Within DFT-PBEsol, a two-dimensional (2D) nanosheet of GeSb2STe3 (remark: doubtful) is found to have an electron affinity (EA) of 4.3 eV. Sb2S [Cmce] (at 4 GPa) was studied in DFT-PBEsol, where its volume per atom equals 23 A^3/atom. Within DFT-PBEsol, SnO2 (tin oxide) [P42/nmc, #137] (remark: doubtful: the cell is unstable against strain in DFT) is found to have a C11 of 271.4 GPa, a C12 of 251.1 GPa, a C13 of 75.49 GPa, a C33 of 206.5 GPa and a C44 of -19.12 GPa. In2Ga5As2Sb5 [Cm, #8] was studied in PBE+D4, where its enthalpy of formation equals -0.1 eV atom⁻¹. Hf2Ti3N5 [Immm] was studied in DFT-PBE, where its electronic DOS in a window of about ±0.2 eV centered on the Fermi energy equals 0.359 states/eV per atom. Within PBE+rVV10L, NbPtS4 (niobium platinum sulfide) [P2/m, #10] is found to have an electronic DOS in a window of about ±0.2 eV centered on the Fermi energy of 0.614 states/eV per atom. Nb3WO8 [Cmmm] (+1.5% biaxial strain in the (100) plane) was studied in DFT-r2SCAN, where its a-axis lattice constant equals 6.952 angstrom, its b equals 7.131 angstrom, its c-axis lattice parameter equals 5.777 angstrom, its crystal density equals 6.848 g/cm^3, its mean nearest-neighbour (NN) spacing equals 2.011 angstrom and its minimum first-shell distance around O equals 1.918 angstrom. Li2AgCl3 (lithium silver chloride) [Immm, #71] (+1.6% (100) biaxial strain) was studied in PW91, where its CBM effective mass equals 0.44 mₑ. TaMoGeSi3 [Amm2, #38] was studied in DFT-PBEsol, where its calculated Eg equals 0.0 eV. Within rev-vdW-DF2, WHfS4 (tungsten hafnium sulfide) [P-6m2, #187] is found to have an a-axis lattice constant of 3.336 angstrom, a c-axis lattice parameter of 12.30 angstrom, a crystal density of 6.870 g/cm^3, a mean nearest-neighbour (NN) spacing of 2.484 angstrom, a minimum first-shell distance around W of 2.454 angstrom and a first-shell W bond distance (max.) of 2.454 angstrom. Within MACE-MPA-0+D3(BJ) (machine-learned potential), WMoSe2Te2 [P3m1, #156] (uniaxial [1-100] strain of -2.4%) is found to have an energy relative to the unstrained structure of 5.307 meV per atom and a uniaxial stress σ (positive in tension) of -3.157 GPa. Within DFT-PBE, RuCo8Zn7Sb8 (ruthenium cobalt zinc antimonide) [Fm-3m, #225] is found to have a maximum spin magnetic moment on a single atom of 0.000 μ_B. Co3PdSi4 (cobalt palladium silicide) [R3, #146] (uniaxial ε_[0001] = +1.5%, ε⊥ = 0) was studied in SevenNet-l3i5 (machine-learned potential), where its energy relative to the unstrained structure equals 2.254 meV per atom and its uniaxial stress σ (positive in tension) equals 4.038 GPa. Within PET-OMat-S (machine-learned potential), Al2InN3 (aluminum indium nitride) [P-3m1, #164] (+1% (0001) biaxial strain) is found to have an energy relative to the unstrained structure of 3.358 meV per atom and an avg. in-plane stress (+ = tension) of 5.396 GPa. SiGe [P63/mmc] (-1.2% uniaxial strain along [11-20]) was studied in PET-OMat-S (machine-learned potential), where its min. optical phonon freq. at Γ (imag. as negative) equals 64.08 cm-1. Within DFT (LDA), Pt2Pd3Ge2Sn3 [P3m1, #156] is found to have a calculated Eg of 0.0 eV.